DFT results

1. pair of neutral Br and Ru atoms in vacuum, lowest electronic state found, the interaction energy over the bare nuclei's repulsion: scalar-relativistic r²SCAN (remark: not checked against measurements) φ(r = 0.3 Å) 0.129, φ(r = 0.35 Å) 0.100, φ(r = 0.4 Å) 0.0806, φ(r = 0.45 Å) 0.0654, φ(r = 0.5 Å) 0.0517, φ(r = 0.6 Å) 0.0336
2. an isolated pair of neutral Be and Ir atoms, lowest electronic state found, the interaction energy over the bare nuclei's repulsion: scalar-relativistic r²SCAN (remark: not checked against measurements; lacks spin-orbit coupling, which matters here) φ(r = 1.3 Å) 0.00172, φ(r = 1.4 Å) 0.000640, φ(r = 1.5 Å) -0.000130, φ(r = 1.6 Å) -0.000665
3. an isolated pair of neutral Mg and Br atoms, lowest electronic state found, the interaction energy over the bare nuclei's repulsion: scalar-relativistic r²SCAN (remark: not checked against measurements) φ(r = 0.5 Å) 0.0718, φ(r = 0.7 Å) 0.0342, φ(r = 0.8 Å) 0.0237, φ(r = 0.9 Å) 0.0169, φ(r = 1 Å) 0.0125, φ(r = 1.1 Å) 0.00943
4. pair of neutral C and Rh atoms in vacuum, lowest electronic state found, the interaction energy over the bare nuclei's repulsion: scalar-relativistic r²SCAN (remark: not checked against measurements) φ(r = 1 Å) 0.00634, φ(r = 1.1 Å) 0.00296, φ(r = 1.2 Å) 0.000720, φ(r = 1.3 Å) -0.000752, φ(r = 1.4 Å) -0.00169
5. pair of neutral O and Sn atoms in vacuum, lowest electronic state found, the interaction energy over the bare nuclei's repulsion: scalar-relativistic r²SCAN (remark: not checked against measurements) φ(r = 0.5 Å) 0.0710, φ(r = 0.6 Å) 0.0476, φ(r = 0.7 Å) 0.0325, φ(r = 0.8 Å) 0.0226, φ(r = 0.9 Å) 0.0159, φ(r = 1 Å) 0.0111
6. pair of neutral Rb and W atoms in vacuum, lowest electronic state found, the interaction energy over the bare nuclei's repulsion: scalar-relativistic r²SCAN (remark: not checked against measurements; lacks spin-orbit coupling, which matters here) φ(r = 1.1 Å) 0.00408, φ(r = 1.2 Å) 0.00292, φ(r = 1.3 Å) 0.00210, φ(r = 1.4 Å) 0.00151, φ(r = 1.5 Å) 0.00109, φ(r = 1.6 Å) 0.000789
7. pair of neutral As and Cd atoms in vacuum, lowest electronic state found, the interaction energy over the bare nuclei's repulsion: scalar-relativistic r²SCAN (remark: not checked against measurements) φ(r = 0.3 Å) 0.127, φ(r = 0.35 Å) 0.0997, φ(r = 0.4 Å) 0.0804, φ(r = 0.45 Å) 0.0643, φ(r = 0.5 Å) 0.0509, φ(r = 0.6 Å) 0.0334
8. an isolated pair of neutral Na atoms, lowest electronic state found, the interaction energy over the bare nuclei's repulsion: scalar-relativistic r²SCAN (remark: not checked against measurements) φ(r = 1.4 Å) 0.00468, φ(r = 1.5 Å) 0.00344, φ(r = 1.6 Å) 0.00257, φ(r = 1.8 Å) 0.00145, φ(r = 2 Å) 0.000729, φ(r = 2.2 Å) 0.000183
9. pair of neutral He and As atoms in vacuum, lowest electronic state found, the interaction energy over the bare nuclei's repulsion: scalar-relativistic r²SCAN (remark: not checked against measurements) φ(r = 0.07 Å) 0.591, φ(r = 0.1 Å) 0.495, φ(r = 0.125 Å) 0.432, φ(r = 0.15 Å) 0.377, φ(r = 0.2 Å) 0.288, φ(r = 0.25 Å) 0.222
10. pair of neutral N and Ir atoms in vacuum, lowest electronic state found, the interaction energy over the bare nuclei's repulsion: scalar-relativistic r²SCAN (remark: not checked against measurements) φ(r = 0.5 Å) 0.0523, φ(r = 0.6 Å) 0.0344, φ(r = 0.7 Å) 0.0221
11. pair of neutral Ar and La atoms in vacuum, lowest electronic state found, the interaction energy over the bare nuclei's repulsion: scalar-relativistic r²SCAN (remark: not checked against measurements; r2SCAN's free La atom has a configuration that isn't the lowest in CCSD(T)) φ(r = 1.6 Å) 0.00227, φ(r = 1.8 Å) 0.00131, φ(r = 2 Å) 0.000746, φ(r = 2.2 Å) 0.000411, φ(r = 2.4 Å) 0.000211, φ(r = 2.6 Å) 0.000104
12. pair of neutral Ag and Cd atoms in vacuum, lowest electronic state found, the interaction energy over the bare nuclei's repulsion: scalar-relativistic r²SCAN (remark: not checked against measurements) φ(r = 2.4 Å) -2.8e-05, φ(r = 2.6 Å) -4.73e-05
13. pair of neutral As and Sb atoms in vacuum, lowest electronic state found, the interaction energy over the bare nuclei's repulsion: scalar-relativistic r²SCAN (remark: not checked against measurements) φ(r = 1.3 Å) 0.00270, φ(r = 1.4 Å) 0.00187, φ(r = 1.5 Å) 0.00125, φ(r = 1.6 Å) 0.000779, φ(r = 1.8 Å) 0.000167, φ(r = 2 Å) -0.000149
14. an isolated pair of neutral He and F atoms, lowest electronic state found, the interaction energy over the bare nuclei's repulsion: scalar-relativistic r²SCAN (remark: not checked against measurements) φ(r = 0.05 Å) 0.739, φ(r = 0.07 Å) 0.667, φ(r = 0.1 Å) 0.579, φ(r = 0.125 Å) 0.518, φ(r = 0.15 Å) 0.462, φ(r = 0.2 Å) 0.365
15. an isolated pair of neutral Li and Ta atoms, lowest electronic state found, the interaction energy over the bare nuclei's repulsion: scalar-relativistic r²SCAN (remark: not checked against measurements; lacks spin-orbit coupling, which matters here) φ(r = 0.7 Å) 0.0270, φ(r = 0.8 Å) 0.0191, φ(r = 0.9 Å) 0.0135, φ(r = 1 Å) 0.00952, φ(r = 1.1 Å) 0.00668, φ(r = 1.2 Å) 0.00473
16. an isolated pair of neutral Ta and Bi atoms, lowest electronic state found, the interaction energy over the bare nuclei's repulsion: scalar-relativistic r²SCAN (remark: not checked against measurements; lacks spin-orbit coupling, which matters here) φ(r = 1.2 Å) 0.00207, φ(r = 1.3 Å) 0.00149, φ(r = 1.4 Å) 0.00106, φ(r = 1.5 Å) 0.000756, φ(r = 1.6 Å) 0.000530, φ(r = 1.8 Å) 0.000236
17. pair of neutral H and Ga atoms in vacuum, lowest electronic state found, the interaction energy over the bare nuclei's repulsion: scalar-relativistic r²SCAN (remark: not checked against measurements) φ(r = 0.05 Å) 0.683, φ(r = 0.07 Å) 0.601, φ(r = 0.1 Å) 0.505, φ(r = 0.125 Å) 0.443, φ(r = 0.15 Å) 0.390, φ(r = 0.2 Å) 0.301
18. pair of neutral F and Ta atoms in vacuum, lowest electronic state found, the interaction energy over the bare nuclei's repulsion: scalar-relativistic r²SCAN (remark: not checked against measurements) φ(r = 0.2 Å) 0.217, φ(r = 0.25 Å) 0.166, φ(r = 0.3 Å) 0.129, φ(r = 0.35 Å) 0.0998, φ(r = 0.4 Å) 0.0783, φ(r = 0.45 Å) 0.0624
19. an isolated pair of neutral Ti and Lu atoms, lowest electronic state found, the interaction energy over the bare nuclei's repulsion: scalar-relativistic r²SCAN (remark: not checked against measurements; r2SCAN's free Ti atom has a configuration that isn't the lowest in CCSD(T)) φ(r = 1 Å) 0.00564, φ(r = 1.1 Å) 0.00385, φ(r = 1.2 Å) 0.00264, φ(r = 1.3 Å) 0.00181, φ(r = 1.4 Å) 0.00121, φ(r = 1.5 Å) 0.000793
20. pair of neutral Mn and Sr atoms in vacuum, lowest electronic state found, the interaction energy over the bare nuclei's repulsion: scalar-relativistic r²SCAN (remark: not checked against measurements) φ(r = 2 Å) 0.000262, φ(r = 2.2 Å) 0.000164, φ(r = 2.4 Å) 0.000114, φ(r = 2.6 Å) 4.53e-05, φ(r = 2.8 Å) -9.21e-06, φ(r = 3 Å) -3.37e-05
21. an isolated pair of neutral Cs and Hf atoms, lowest electronic state found, the interaction energy over the bare nuclei's repulsion: scalar-relativistic r²SCAN (remark: not checked against measurements) φ(r = 0.4 Å) 0.0593, φ(r = 0.45 Å) 0.0460, φ(r = 0.5 Å) 0.0364, φ(r = 0.6 Å) 0.0239, φ(r = 0.7 Å) 0.0159, φ(r = 0.8 Å) 0.0108
22. an isolated pair of neutral S and La atoms, lowest electronic state found, the interaction energy over the bare nuclei's repulsion: scalar-relativistic r²SCAN (remark: not checked against measurements; r2SCAN's free La atom has a configuration that isn't the lowest in CCSD(T)) φ(r = 1.6 Å) 0.00118, φ(r = 1.8 Å) 2.14e-05, φ(r = 2 Å) -0.000632, φ(r = 2.2 Å) -0.000970
23. pair of neutral K and Ga atoms in vacuum, lowest electronic state found, the interaction energy over the bare nuclei's repulsion: scalar-relativistic r²SCAN (remark: not checked against measurements) φ(r = 1.8 Å) 0.00104, φ(r = 2 Å) 0.000556, φ(r = 2.2 Å) 0.000253, φ(r = 2.4 Å) 6.6e-05, φ(r = 2.6 Å) -3.97e-05, φ(r = 2.8 Å) -0.000142
24. pair of neutral Si and V atoms in vacuum, lowest electronic state found, the interaction energy over the bare nuclei's repulsion: scalar-relativistic r²SCAN (remark: not checked against measurements; r2SCAN's free V atom has a configuration that isn't the lowest in CCSD(T)) φ(r = 0.8 Å) 0.0299, φ(r = 0.9 Å) 0.0209, φ(r = 1 Å) 0.0141, φ(r = 1.1 Å) 0.00954, φ(r = 1.2 Å) 0.00647, φ(r = 1.3 Å) 0.00439